Mg on Si's site next to a vacancy of N in beta-Si3N4 in P63/m (on the N site with 3 Si neighbours at a mean 1.73 Å, net spin 1 μB at charge 0 and 0 μB at charge -1) was studied in HISS (remark: one charge is never the lowest (negative U); from an extrapolated curve; such values missed their lab check), where its relaxation energy (charge 0, from the geometry of charge -1) equals 1.55 eV and its Huang Rhys factor (charge 0, from the geometry of charge -1) equals 52.
Within HISS, Cu_i in monoclinic hafnia in #14 (total magnetic moment 0 μB for q = +1 and 1 μB for q = 0) (remark: one charge is never the lowest (negative U); from an extrapolated curve; such values missed their lab check) is found to have a relaxation energy (charge 0, from the geometry of charge +1) of 1.11 eV and a Huang Rhys factor (charge 0, from the geometry of charge +1) of 32.
Within DD-r²SCAN, O_i in IGZO in #10 (ordered-cation model, N↑ − N↓ equivalent to 1 μB at q = +1 and 0 μB at q = 0) (remark: from an extrapolated curve; such values missed their lab check) is found to have a relaxation energy (charge +1, from the geometry of charge 0) of 1.34 eV and a Huang Rhys factor (charge +1, from the geometry of charge 0) of 38.
Within HISS, P_O in cubic indium(III) oxide (total magnetic moment 1 μB for q = +4 and 0 μB for q = +3) (remark: it has rearranged away from the named sites; one charge is never the lowest (negative U); such values missed their lab check) is found to have a relaxation energy (charge +4, from the geometry of charge +3) of 1.28 eV and a relaxation energy (charge +3, from the geometry of charge +4) of 1.00 eV.